First-principles data

Calculations on cyclo[CH(O)CHCHCHCHCH]* on Ru(0001) with rev-vdW-DF2 (remark: this method missed its lab check) yield a formation energy (gas-phase references: H₂O, CH₄, H₂) of 4.63 eV.
With HSE06 (relaxed in HSE06), we obtain for the O-site N dopant in amorphous InGaZnO (In/Ga/Zn = 4/1/1) (at an O site originally bonded to Ga at 1.85 Å, Ga at 1.87 Å, In at 2.13 Å, Fermi level at the conduction band minimum, against ½N2 and ½O2) (remark: a learned potential made the glass; not checked against measurements, and a related check on crystals missed; one site in one model) a formation energy in charge state 0 of 4.54 eV.
Calculations on interstitial F in amorphous In-Ga-Zn oxide (In:Ga:Zn = 5:1:6) (mean over sites, Fermi level at the conduction band minimum, against ½F2) with HISS (remark: a learned potential made the glass; not checked against measurements) yield a formation energy in charge state -1 of -3.60 eV.
Calculations on nitrogen substituting for oxygen in amorphous InGaZnO₄ generated with a cooling rate of 270 K/ps (at an O site originally bonded to Ga at 1.82 Å, In at 2.14 Å, In at 2.32 Å, Fermi level at the conduction band minimum, against ½N2 and ½O2) with DD-PBE0 (remark: a learned potential made the glass; not checked against measurements, and a related check on crystals missed; a single hole may be bound too weakly; one site in one model) yield a formation energy in charge state 0 of 4.56 eV.
Calculations on CC(O)O_ads on iridium (111) with optB88-vdW//rev-vdW-DF2 (remark: the same calculation in rev-vdW-DF2 missed its lab check) yield a formation energy (gas-phase references: CH₄, H₂O, H₂) of 3.37 eV.
Calculations on F_i defect in amorphous In-Ga-Zn oxide, cation ratio In:Ga:Zn = 1:3:2 (at a site where it rests at charge -1 as a fluoride ion, with F bonded to Ga at 2.04 Å, In at 2.24 Å, Fermi level at the conduction band minimum, against ½F2) with r2SCAN (remark: a learned potential made the glass; not checked against measurements; one site in one model) yield a formation energy in charge state -1 of -3.55 eV.
Calculations on SiCl₂N(CH₃)₂ on the Si-terminated PtSi(011) surface (axes b < a < c) with rev-vdW-DF2 (remark: this method missed its lab check) yield a formation energy against CH₄(g), NH₃(g), SiH₄(g), HCl(g) and H₂(g) of -1.93 eV.
With rev-vdW-DF2, we obtain for CN adsorbed on the Al/Ni termination of NiAl(110) (remark: this method missed its lab check) a formation energy (gas-phase references: CH₄, NH₃, H₂) of 2.27 eV.
Calculations on an interstitial H defect in the near-interface region of a SiO₂/4H-SiC(1-100) stack (0.1 Å into the 4H-SiC from interface 1, bonded to 1 O at charge +1, bonded to 1 O at charge -1, Fermi level at the VBM of 4H-SiC, against H2 molecules) with r2SCAN (remark: one site in one model; the H stays a proton, with its electrons on the stack's own atoms; its depth differs with its charge; not checked against measurements) yield a defect formation energy in charge state -1 of 2.82 eV.
Calculations on SiCH₃ on Si-terminated hexagonal MoSi₂(10-11) with rev-vdW-DF2 (remark: this method missed its lab check) yield a formation energy (gas-phase references: CH₄, SiH₄, H₂) of -0.75 eV.
With r²SCAN+rVV10//rev-vdW-DF2, we obtain for BCl2 adsorbed on Rh(211) (remark: the same calculation in rev-vdW-DF2 missed its lab check; some starts fell apart, so it may be short-lived; the slab's lower magnetic state isn't used) a formation energy (gas-phase references: HCl, BH₃, H₂) of -3.84 eV.
Calculations on Al(CH₃)₃Br_ads on molybdenum (321) with rev-vdW-DF2 (remark: this method missed its lab check; some starts fell apart, so it may be short-lived) yield a formation energy ΔEf with respect to solid aluminum and gaseous HBr, CH₄ and H₂ of -1.53 eV.
Calculations on Al(CH3CH(CH2)CH3)(EtCp) adsorbed on Al/Ir-terminated IrAl(110) with r²SCAN+rVV10//rev-vdW-DF2 (remark: the same calculation in rev-vdW-DF2 missed its lab check) yield a formation energy referenced to solid Al and gas-phase CH₄ and H₂ of 6.88 eV.
Calculations on interstitial O in amorphous In-Zn oxide (In:Zn = 1:1) (at a site where it rests at charge 0 as a peroxide ion, with O bonded to Zn at 1.96 Å, In at 2.13 Å, and O bonded to Zn at 1.92 Å, In at 2.35 Å, Fermi level at the conduction band minimum, against ½O2) with HSE06 (relaxed in HSE06) (remark: a learned potential made the glass; not checked against measurements, and a related check on crystals missed; one site in one model; a lower form of another sort isn't counted) yield a formation energy in charge state -1 of 0.44 eV.
With r²SCAN+rVV10//rev-vdW-DF2, we obtain for N(CH₃)₂ adsorbed on the Si/Ti termination of Ti₅Si₃(0001) (remark: the same calculation in rev-vdW-DF2 missed its lab check; run without spin, with rev-vdW-DF2's change with spin added; the program warned about an electronic state) a formation energy (gas-phase references: CH₄, NH₃, H₂) of 0.30 eV.
Calculations on TiF on the Si-terminated (111) surface of C54-phase TiSi₂ with rev-vdW-DF2 (remark: this method missed its lab check) yield a formation energy referenced to solid Ti and gas-phase HF and H₂ of -2.38 eV.